Calculated properties

compound; case; theory; remark; result
N_O in amorphous In-Ga-Zn-O (In:Ga:Zn = 2:2:1); -1 charge state, nitride N coordinated by one Ga (1.98 Å) and three In (2.07, 2.07, 2.14 Å); r2SCAN; a learned potential made the glass; "harmonic wavenumber of the highest localised defect vibration (host immobilised) 730 cm⁻¹; Bader charge of that N -1.54 e"
Cl on O's site in amorphous Ga-Zn oxide (Ga:Zn = 1:1); charge +1, as a chloride ion, with Cl bonded to Ga at 2.22 Å, Zn at 2.32 Å, Zn at 2.41 Å; r2SCAN; a learned potential made the glass; "harmonic wavenumber of the highest localised defect vibration (host immobilised) 323 cm⁻¹; Bader charge of that Cl -0.60 e"
F interstitial in amorphous In-Ga-Zn-O (In:Ga:Zn = 3:1:1); defect charge -1, fluoride anion with In–F bonds of 2.23 Å, 2.35 Å and 2.52 Å; r2SCAN; a learned potential made the glass; "harmonic wavenumber of the highest localised defect vibration (host immobilised) 314 cm⁻¹; Bader charge of that F -0.82 e"
Cl interstitial in amorphous InGaZnO₄ (cooling rate 270 K/ps); charge -1, as a chloride ion, with Cl bonded to Zn at 2.27 Å, Zn at 2.31 Å, Zn at 2.80 Å; r2SCAN; a learned potential made the glass; "harmonic wavenumber of the highest localised defect vibration (host immobilised) 302 cm⁻¹; Bader charge of that Cl -0.66 e"
F on O's site in amorphous Ga2O3; charge +1, as a fluoride ion, with F bonded to Ga at 1.84 Å, Ga at 1.98 Å; r2SCAN; a learned potential made the glass; "harmonic wavenumber of the highest localised defect vibration (host immobilised) 561 cm⁻¹; Bader charge of that F -0.79 e"
chlorine interstitial defect in a-In-Zn-O, In/Zn = 1/2; charge -1, as a chloride ion, with Cl bonded to Zn at 2.60 Å, In at 2.64 Å, Zn at 2.69 Å, Zn at 2.77 Å; r2SCAN; a learned potential made the glass; "harmonic wavenumber of the highest localised defect vibration (host immobilised) 244 cm⁻¹; Bader charge of that Cl -0.68 e"
O interstitial in amorphous In-Ga-Zn-O (In:Ga:Zn = 1:2:1); charge -2, as an oxide ion, with O bonded to Ga at 1.90 Å, Ga at 1.93 Å, Zn at 1.95 Å; r2SCAN; a learned potential made the glass; "harmonic wavenumber of the highest localised defect vibration (host immobilised) 571 cm⁻¹; Bader charge of that O -1.33 e"
water molecule taken up intact or as two OH groups by an amorphous oxide of indium, gallium and zinc in the atomic ratio 2:1:2; charge 0, as two hydroxyls, with O bonded to Ga at 2.10 Å, Zn at 2.19 Å, In at 2.28 Å, and O bonded to Ga at 1.92 Å, Zn at 2.20 Å, In at 2.22 Å; r2SCAN; a learned potential made the glass; "harmonic wavenumber of the highest localised defect vibration (host immobilised) 3614 cm⁻¹; average Bader effective charge of the O in question -1.28 e"